DFT results

compound	space group	theory	formation energy per atom [eV atom⁻¹]
CsTa8Te12	P-1	r²SCAN+rVV10	-0.48